First-principles data

Task: estimate the r2SCAN+rVV10 result for CrZrF6 [P-1].
Answer: formation energy -3.52 eV/atom

Task: estimate the r2SCAN+rVV10 result for SnCd3Cs2As4 [Cm].
Answer: formation energy -0.43 eV/atom